Gd-Ta co-doped m-HfO2 (P21/c), 12.5 cat% Gd and 12.5 cat% Ta, zero stress, one Hf24Gd4Ta4O64 special quasirandom structure (SQS) by HSE06 hybrid DFT (remark: not checked against measurements) => direction-averaged optical permittivity 4.33
C15 Laves phase TaV2, structure optimized with r2SCAN by DFT (PBEsol) => ballistic conductance per unit area across the (001) plane 0.815 ×10¹⁵ S/m², ballistic conductance per unit area across the (110) plane 0.836 ×10¹⁵ S/m², ballistic conductance per unit area across the (111) plane 0.830 ×10¹⁵ S/m²
N on O's site in amorphous In-Ga-Zn oxide (In:Ga:Zn = 10:1:1), at an O site originally bonded to In at 2.11 Å, In at 2.18 Å, In at 2.20 Å, In at 2.44 Å by DD-PBE0 (remark: a learned potential made the glass; not checked against measurements, and a related check on crystals missed; one site in one model) => reaction energy for filling the oxygen vacancy with ½N2 (charge state 0 → -1, Fermi level at the CBM, negative if favorable) 0.70 eV, reaction energy for filling the oxygen vacancy with ½N2 (charge state +2 → -1, Fermi level at the CBM, negative if favorable) 0.74 eV
Ru [P63/mmc, #194], carbon atoms inserted at random interstitial positions, N_defects/N_sites = 3.1/100 by DFT (PBEsol) => density ρ 12.5 g/cm^3, volume dilatation referred to a perfect lattice of as many sites (uncertain by no less than 0.5 percentage points) 1.8 %
the reaction MoF5(g) + 5/2 HCHO(g) → Mo(s) + 5/2 CO(g) + 5 HF(g) by ωB97M(2) with measured sublimation enthalpies (remark: the same calculation in ωB97M-V missed its lab check) => ΔH_rxn(298 K) -0.44 eV
amorphous SiO2 film surface with an areal OH density of 4.1/nm², reaction [C2H3O2]* + Ru(C6H6)(chd) → [C2H3O2]Ru(C6H6)* + chd (Ru(C6H6)(chd) = (benzene)(1,3-cyclohexadiene)ruthenium) at a full inhibitor layer of acetic acid (bound by AcOH + OH* → C2H3O2* + H2O; 3.4 per nm²), less one molecule per cell,, slab cell with a surface area of 1.45 nm² by optB88-vdW//r²SCAN+rVV10 (remark: not checked against measurements; from a constrained structure, not a true saddle; one patch of a glass that a learned potential made; the constraint may raise the top; the slab has a lower form; the true top may be higher) => ETS relative to the separated reactants 2.00 eV, energy barrier with respect to the adsorbed state 2.93 eV
Al3Sc intermetallic [Pm-3m, #221], vacancy-mediated Au diffusion, replacing aluminum, with an aluminum-site vacancy as its partner by PBEsol on r²SCAN geometries (remark: not checked against measurements) => vacancy–solute binding energy, positive for attraction -0.07 eV
SiC [F-43m], N on Si's site at the extrinsic stacking fault on (111), charge +1 by PBEsol on r²SCAN geometries (remark: not checked against measurements) => dopant segregation energy at the site closest to the fault plane, taken from the side of the polar fault with the lower dopant energy, negative values meaning segregation is favored 0.141 eV, minimum segregation energy over sites near the planar fault, for the side of the polar fault on which the defect has the lower energy, negative if bound to the fault -0.003 eV
GaAs (space group F-43m) doped with Zn to 1.4×10²¹ cm⁻³ (6.25% substitution of Ga), neutral dopants on a regular lattice, r2SCAN cell of the dopant-free crystal, SOC off by LAK on r²SCAN geometries (remark: not checked against measurements) => number of valence-band holes per acceptor 1
reaction Ti(CH3CH(CH3)O)* → Ti* + CH3CH(CH3)O* on Al-terminated γ-TiAl(110) by rev-vdW-DF2 => Ti-O separation at the saddle point for the dissociating bond 2.78 angstrom, magnitude of the imaginary frequency at the transition state in the rigid-slab approximation 144 1/cm, Bader charge on the adsorbate in the transition state (net) -0.39 e, ΔZPE‡ (forward) -0.03 eV
pristine W(110), dimethylbis(methylcyclopentadienyl)hafnium adsorbed, slab cell with a surface area of 1.13 nm² by optB88-vdW//r²SCAN+rVV10 (remark: not checked against measurements; crowded by its periodic images; the adsorbed molecule has a nearly broken bond) => molecular adsorption energy (negative if bound) -1.90 eV
Ta [Im-3m, #229], substitutional Mo atom by RPBE + defect scattering theory (remark: spin-orbit coupling would change it) => specific residual resistivity (dilute limit) 0.893 μΩ cm per at.%
amorphous In-Ga-Zn-O (In:Ga:Zn = 1:2:1), O atom (bonded to 1 In and 2 Ga at 1.85 to 2.19 Å), quenched, defect-free, sample ID 2 by r²SCAN with semicore states (remark: such values missed their lab check; a learned potential made the glass) => ¹⁷O C_Q 4.54 MHz
Ru2Si (ruthenium silicide) [Pnma, #62], off-stoichiometric, +0.2 at.% Si by r²SCAN + transition-state theory with r²SCAN vibrations (remark: this method missed its lab check on diffusion in compounds; a lower path may exist) => Arrhenius activation energy of the a-axis net-transport diffusion coefficient (not the tracer one) of Si at 300 °C 2.32 eV, log10 of the mass-transport (non-tracer) diffusion coefficient of Si along the a axis in cm²/s at 100 °C -36.3, log10 of the mass-transport (non-tracer) diffusion coefficient of Si along the a axis in cm²/s at 300 °C -25.3, log10 of the mass-transport (non-tracer) diffusion coefficient of Si along the a axis in cm²/s at 400 °C -22.3, frequency factor D0 for net Si transport along a (not the tracer value) 1e-05 cm²/s, activation volume of the non-tracer, net-transport diffusivity of Si in the [100] direction 0.88 atomic volumes
pristine Cu(111), reaction [C5H7O2]* + Hf(OiPr)4 → OiPr* + [C5H7O2]Hf(OiPr)3* (Hf(OiPr)4 = tetraisopropoxohafnium) at a full inhibitor layer of acetylacetone (enol) (bound by Hacac → C5H7O2* + ½ H2; 2.7 per nm²), slab cell with a surface area of 1.48 nm² by r²SCAN+rVV10 (remark: an unconfirmed saddle) => Bader net atomic charge of the reacting Cu at the saddle point 0.21 e, Bader net atomic charge of the reacting Hf at the saddle point 2.70 e
InGaZnO4 (amorphous, low density, 5.24 g/cm³), O atom (bonded to 2 In and 2 Zn; 3.08 Å from the defect) at interstitial H (charge -1; as H on metal; nearest metals In at 1.8 Å, In at 2.9 Å, Zn at 3.3 Å, In at 3.4 Å and Zn at 3.5 Å) by r2SCAN meta-GGA (remark: such values missed their lab check; a learned potential made the glass; usually not the lowest form at this charge) => ¹⁷O C_Q 1.93 MHz, electric field gradient asymmetry parameter 0.61
gas-phase reaction SiCl3(CH2CH2CH3) + Si(NH2)4 → SiCl2(NH2)(CH2CH2CH3) + SiCl(NH2)3, second reactant: a molecular model of an amino group; surface modeled: silicon nitride by PBE0-D3(BJ)//ωB97X-D3(BJ) (remark: not checked against measurements) => reaction enthalpy ΔHr (298 K) -14.8 kJ/mol
amorphous HfO2 film surface with an areal OH density of 6.7/nm², reaction O-H* + HfCp(NMe2)3 → O-Hf(C5H5)(NMe2)2* + HNMe2 (HfCp(NMe2)3 = (cyclopentadienyl)tris(dimethylamido)hafnium) at a full inhibitor layer of butylphosphonic acid (bound by BuPO3H2 + OH* → PC4H10O3* + H2O; 3.3 per nm²), surface cell area 1.19 nm², p = 10 Pa by transition-state theory on rev-vdW-DF2//r²SCAN+rVV10 (remark: not checked against measurements; from a constrained structure, not a true saddle; one patch of a glass that a learned potential made; the final products' energy is unknown; with estimated vibrations) => log10(net TOF / s⁻¹) at 150 °C, without competing reactions -58.0, log10(net TOF / s⁻¹) at 250 °C, without competing reactions -48.3, log10(net TOF / s⁻¹) at 350 °C, without competing reactions -41.7
amorphous Al2O3 bearing 7.2 fluorine atoms per square nanometer, C atom (bonded to 2 H, C and Al; one of 2 alike) of intact adsorbed AlEt3, θ = 0.90 nm⁻² by HSE06 ΔSCF on r²SCAN+rVV10 geometries (remark: its lab check passed, but had no case like this; one small patch, and a learned potential made the glass; the surface is metastable, as it has a lower form; partly dissociated, with a bond stretched by over 18%; a bond of the surface opens) => C 1s BE (vs. E_vac of the adsorbate-free surface, one-point calibration to experiment) 289.70 eV
In-doped wurtzite GaN with In on 8.33% of cation sites, (0001) film, biaxial strain ε = +1%, one quasi-random cation arrangement in a Ga44In4N48 cell by r²SCAN+rVV10 (remark: not checked against measurements) => unit-cell edge length a 3.239 angstrom, c lattice parameter 5.190 angstrom
oxygen vacancy with 2 incorporated hydrogen atoms near the interface of amorphous Al2O3 on amorphous InGaZn4O7, 1.9 Å into the a-Al2O3 from interface 1 by HSE06 hybrid DFT (remark: one site in one model; shallow levels aren't counted; the passivant doesn't stay bonded at the defect; its depth differs with its charge) => lowest-formation-energy charge state with the Fermi level at the valence band edge of amorphous InGaZn4O7 4 e, stable charge q with the Fermi energy at the amorphous InGaZn4O7 conduction-band edge 2 e
Hf(NEtMe)4 adsorbed on fluorinated wurtzite ZnO(10-10), with 11.9 F per nm², molecularly adsorbed at 0.50 per nm² by RPBE-D3//r²SCAN+rVV10 (remark: not checked against measurements; the surface is metastable, as it has a lower form; a bond of the surface opens) => adsorbate binding energy Eb (more negative = stronger binding) -2.39 eV
amorphous TiO2 (4.1 OH/nm²) after the reaction Mo(CO)6 → Mo(CO)5* + CO, H2 adsorbed, surface cell area 1.46 nm², p = 10 Pa by transition-state theory on r²SCAN+rVV10 (remark: not checked against measurements; one patch of a glass that a learned potential made) => log10(equilibrium coverage) of the molecularly adsorbed species at 250 °C, as a fraction of sites and with reactions neglected -7.4
the gas-phase dissociative electron attachment e⁻ + InF3(NCMe) → InF2(NCMe) + F⁻, NCMe: acetonitrile by PBE0-D3(BJ)//ωB97X-D3(BJ) (remark: not checked against measurements) => thermochemical onset at 0 K 1.40 eV